WSi2 (P63/mmc) / rev-vdW-DF2 / formation energy per atom 0.1 eV/atom; vs lab value: WSi2 (C11 tetragonal, I4/mmm): formation enthalpy = -22 kcal/mol
CdHg$_2$Cs$_2$Te$_3$S (C2/m, No. 12) / DFT (r2SCAN) / formation energy per atom -0.8 eV/atom
Bi$_{13}$Sb$_2$ (P$\bar{3}$m1, No. 164) / r2SCAN+rVV10 / formation energy per atom 0.1 eV/atom
HgCsF$_4$ (C2/c, No. 15) / r2SCAN+rVV10 / formation energy per atom -2.0 eV/atom
SiP$_2$ (silicon diphosphide) (Pnnm, No. 58) / DFT (r2SCAN) / formation energy per atom -0.1 eV/atom
NiFeMnSi (F$\bar{4}$3m, No. 216) / DFT (r2SCAN) / formation energy per atom -0.4 eV/atom
TaLiK$_2$Se$_2$S$_2$ (Fmm2, No. 42) / r2SCAN+rVV10 / formation energy per atom -1.3 eV/atom
In$_7$B$_6$Se$_6$ (R$\bar{3}$, No. 148) / DFT (r2SCAN) / formation energy per atom -0.3 eV/atom
Pd$_2$Na$_4$O (I4/mmm, No. 139) / DFT (r2SCAN) / formation energy per atom -0.6 eV/atom
Al$_3$ZnPd$_4$ (R3, No. 146) / DFT (r2SCAN) / formation energy per atom -0.8 eV/atom
B4As3P (I-42m) / DFT (r2SCAN) / formation energy per atom -0.2 eV/atom
Ga3AsSe3 (R3m) / r2SCAN+rVV10 / formation energy per atom -0.6 eV/atom
rock-salt CoO (Fm-3m) / DFT (r2SCAN) / formation energy per atom -1.1 eV/atom; vs lab value: formation enthalpy = -237.9 kJ/mol (cubic, 298.15 K)
Ca$_6$N$_2$Te$_3$ (R$\bar{3}$c, No. 167) / r2SCAN+rVV10 / formation energy per atom -1.6 eV/atom
Hf2AlN MAX phase (P63/mmc) / DFT (r2SCAN) / formation energy per atom -1.2 eV/atom
Ti$_3$ZrZn$_4$N$_8$ (P3m1, No. 156) / r2SCANh / formation energy per atom -1.1 eV/atom